{"formula": "Al2Ti5N3", "sg": "R-3m, no. 166", "case": "single magnesium impurity atom", "xc": "r²SCAN", "solution energy of Mg on the Ti site [eV]": 0.94, "solution energy of Mg on the Ti site at saturation [eV]": 0.94, "Mg_Ti defect relaxation volume ΔV_rel [Å3]": 1.0}